{"compound": "Ag12InZn3", "space_group": "P4/mmm, tetragonal", "method": "r²SCAN", "minimum Ag–Ag interatomic distance [Å]": 2.84, "nearest-neighbour bond length d(Ag–Zn) [Å]": 2.84, "nearest-neighbour bond length d(Ag–In) [Å]": 2.90}
{"compound": "Ca3Cu2Ni", "space_group": "Pnma, orthorhombic", "method": "r²SCAN", "nearest-neighbour bond length d(Ni–Cu) [Å]": 2.39, "nearest-neighbour bond length d(Ca–Ni) [Å]": 2.90}
{"compound": "La5NSe4", "space_group": "I4/mmm", "method": "r2SCAN+rVV10", "nearest-neighbour bond length d(La–N) [Å]": 2.43, "nearest-neighbour bond length d(La–Se) [Å]": 2.96}
{"compound": "Cs2HgP2S6", "space_group": "R-3m, rhombohedral", "method": "r2SCAN+rVV10", "nearest-neighbour bond length d(P–S) [Å]": 2.02, "nearest-neighbour bond length d(Hg–S) [Å]": 2.77, "nearest-neighbour bond length d(Cs–S) [Å]": 3.51}
{"compound": "Cu4AgZn2", "space_group": "Immm", "method": "r²SCAN", "minimum Cu–Cu interatomic distance [Å]": 2.46, "nearest-neighbour bond length d(Cu–Zn) [Å]": 2.57, "nearest-neighbour bond length d(Cu–Ag) [Å]": 2.59}
{"compound": "F5O2Sc3", "space_group": "Pnma, orthorhombic", "method": "r²SCAN", "nearest-neighbour bond length d(Sc–F) [Å]": 2.05, "nearest-neighbour bond length d(Sc–O) [Å]": 2.05}
{"compound": "CuNiTe", "space_group": "F-43m, cubic", "method": "r²SCAN", "nearest-neighbour bond length d(Cu–Ni) [Å]": 2.52, "nearest-neighbour bond length d(Ni–Te) [Å]": 2.52}
{"compound": "ZnSO4", "space_group": "Cmcm", "method": "r²SCAN", "nearest-neighbour bond length d(S–O) [Å]": 1.46, "nearest-neighbour bond length d(Zn–O) [Å]": 2.00}
{"compound": "In6NiSr", "space_group": "P4/mmm, tetragonal", "method": "r²SCAN", "nearest-neighbour bond length d(Ni–In) [Å]": 2.73, "minimum In–In interatomic distance [Å]": 2.77, "nearest-neighbour bond length d(Sr–In) [Å]": 3.54}
{"compound": "K2LiAsF6", "space_group": "Fm-3m", "method": "r²SCAN", "nearest-neighbour bond length d(Li–F) [Å]": 2.04, "nearest-neighbour bond length d(As–F) [Å]": 2.05, "nearest-neighbour bond length d(K–F) [Å]": 2.89}
{"compound": "C3Hf4S", "space_group": "R-3m, rhombohedral", "method": "r²SCAN", "nearest-neighbour bond length d(Hf–C) [Å]": 2.22, "nearest-neighbour bond length d(Hf–S) [Å]": 2.69}
{"compound": "Cs5H2F3", "space_group": "C2/m", "method": "r2SCAN+rVV10", "nearest-neighbour bond length d(Cs–F) [Å]": 2.83, "nearest-neighbour bond length d(Cs–H) [Å]": 3.27}
{"compound": "ordered Hf0.5Ti0.5Ir", "space_group": "P4/mmm, tetragonal", "method": "r²SCAN", "nearest-neighbour bond length d(Hf–Ir) [Å]": 2.78, "nearest-neighbour bond length d(Ti–Ir) [Å]": 2.78}
{"compound": "Hf2O7Ra3", "space_group": "I4/mmm, tetragonal", "method": "r²SCAN", "nearest-neighbour bond length d(Hf–O) [Å]": 2.07, "nearest-neighbour bond length d(Ra–O) [Å]": 2.83}
{"compound": "Ag3Cu2Zn7", "space_group": "P2/m, monoclinic", "method": "r²SCAN", "nearest-neighbour bond length d(Cu–Zn) [Å]": 2.41, "nearest-neighbour bond length d(Ag–Zn) [Å]": 2.58, "minimum Ag–Ag interatomic distance [Å]": 2.75}
{"compound": "MnFeIr2", "space_group": "P4/mmm", "method": "r²SCAN", "nearest-neighbour bond length d(Fe–Ir) [Å]": 2.64, "nearest-neighbour bond length d(Mn–Ir) [Å]": 2.64}
{"compound": "Ag16Ca6P", "space_group": "Im-3m, cubic", "method": "r²SCAN", "minimum Ag–Ag interatomic distance [Å]": 2.79, "nearest-neighbour bond length d(Ca–P) [Å]": 2.80}
{"compound": "LaSn6Y", "space_group": "P4/mmm, tetragonal", "method": "r²SCAN", "minimum Sn–Sn interatomic distance [Å]": 3.31, "nearest-neighbour bond length d(Y–Sn) [Å]": 3.31, "nearest-neighbour bond length d(La–Sn) [Å]": 3.37}
{"compound": "Cl4Cs2IrO2", "space_group": "I4/mmm, tetragonal", "method": "r2SCAN+rVV10", "nearest-neighbour bond length d(Ir–O) [Å]": 1.79, "nearest-neighbour bond length d(Ir–Cl) [Å]": 2.37, "nearest-neighbour bond length d(Cs–Cl) [Å]": 3.53}
{"compound": "H2Na2SSe", "space_group": "Pmc21, orthorhombic", "method": "r²SCAN", "nearest-neighbour bond length d(H–S) [Å]": 1.35, "nearest-neighbour bond length d(H–Se) [Å]": 1.47, "nearest-neighbour bond length d(Na–S) [Å]": 2.81}
{"compound": "LaPd2Si", "space_group": "Pnma, orthorhombic", "method": "r²SCAN", "nearest-neighbour bond length d(Pd–Si) [Å]": 2.53, "nearest-neighbour bond length d(La–Pd) [Å]": 2.99}
{"compound": "Fe9NbW2", "space_group": "R-3m, rhombohedral", "method": "r²SCAN", "minimum Fe–Fe interatomic distance [Å]": 2.37, "nearest-neighbour bond length d(W–Fe) [Å]": 2.75, "nearest-neighbour bond length d(Nb–Fe) [Å]": 2.76}
{"compound": "Br4F2HfTl2", "space_group": "C2/m, monoclinic", "method": "r2SCAN+rVV10", "nearest-neighbour bond length d(Hf–F) [Å]": 1.96, "nearest-neighbour bond length d(Hf–Br) [Å]": 2.63, "nearest-neighbour bond length d(Tl–F) [Å]": 2.89}
{"compound": "BaBe2F8Mn", "space_group": "C2/m, monoclinic", "method": "r2SCAN+U", "nearest-neighbour bond length d(Be–F) [Å]": 1.51, "nearest-neighbour bond length d(Mn–F) [Å]": 2.05, "nearest-neighbour bond length d(Ba–F) [Å]": 2.65}
{"compound": "Hf3In2Pd4", "space_group": "P-3m1, trigonal", "method": "r²SCAN", "nearest-neighbour bond length d(Pd–In) [Å]": 2.74, "nearest-neighbour bond length d(Hf–Pd) [Å]": 2.76}
{"compound": "Br6CsPbY", "space_group": "P312, trigonal", "method": "r2SCAN+rVV10", "nearest-neighbour bond length d(Y–Br) [Å]": 2.80, "nearest-neighbour bond length d(Pb–Br) [Å]": 3.02, "nearest-neighbour bond length d(Cs–Br) [Å]": 3.55}
{"compound": "ordered KI0.5Br0.5", "space_group": "Pmmn, orthorhombic", "method": "r2SCAN+rVV10", "nearest-neighbour bond length d(K–Br) [Å]": 3.27, "nearest-neighbour bond length d(K–I) [Å]": 3.41}
{"compound": "NiCo2F6", "space_group": "P42/mnm", "method": "r2SCAN+U", "nearest-neighbour bond length d(Ni–F) [Å]": 2.00, "nearest-neighbour bond length d(Co–F) [Å]": 2.02}
{"compound": "Hf3Zr3CoSb2", "space_group": "P-62m", "method": "r²SCAN", "nearest-neighbour bond length d(Hf–Co) [Å]": 2.57, "nearest-neighbour bond length d(Zr–Sb) [Å]": 2.97}
{"compound": "HfPd3Al2", "space_group": "P-3m1", "method": "r²SCAN", "nearest-neighbour bond length d(Pd–Al) [Å]": 2.56, "nearest-neighbour bond length d(Hf–Pd) [Å]": 2.74}
{"compound": "AgInSr", "space_group": "Pnma, orthorhombic", "method": "r²SCAN", "nearest-neighbour bond length d(Ag–In) [Å]": 2.91, "nearest-neighbour bond length d(Sr–Ag) [Å]": 3.30}
{"compound": "Ge2Ir2Tb", "space_group": "P4/nmm, tetragonal", "method": "r²SCAN", "nearest-neighbour bond length d(Ir–Ge) [Å]": 2.40, "nearest-neighbour bond length d(Tb–Ir) [Å]": 3.20}